DFT results

compound, space group, case, functional, remark, defect formation enthalpy ΔH_f [eV]
HfZrTa2S8, P2/m, "neutral S vacancy (next to 2 Hf and 1 Ta), 24-atom cell, from the pure elements", PBE+D3(BJ), -, 4.00
2H-MoS2, -, "neutral Vac_S, 24-atom supercell at +1% equibiaxial strain parallel to (0001), Mo-rich growth conditions", PBEsol, doubtful: it includes the strain energy of another functional's geometry, 1.73
orthorhombic Si4TaTi3, "Pmmm, no. 47", "neutral Vac_Ti (site 1 of 3), 32-site supercell, all Δμ = 0 relative to the elemental phases", PET-OMAD-S (machine-learned potential), -, 2.08
ScAlN2, P4/mmm, "neutral N vacancy (next to 4 Al and 2 Sc), 32-atom cell, from the pure elements", PBEsol, -, 3.44
2H-MoTe2, P63/mmc, "neutral Te vacancy, 24-atom cell, Te-rich", PBE, doubtful: it includes the strain energy of another functional's geometry, 2.58
hexagonal AlHN2Sn, "P-6m2, no. 187", "neutral Sn_Al, 30-site supercell, all Δμ = 0 relative to the elemental phases", PBEsol, -, 2.55
HfTiN2, P4/mmm, "neutral N vacancy (next to 4 Hf and 2 Ti), 32-atom cell, from the pure elements", PET-OMAD-S (machine-learned potential), -, 3.46
trigonal CGeSi, "P3m1, no. 156", "neutral C_Ge (next to 4 C), 24-site supercell, all Δμ = 0 relative to the elemental phases", PET-MAD-S 1.6 (machine-learned potential), -, 3.93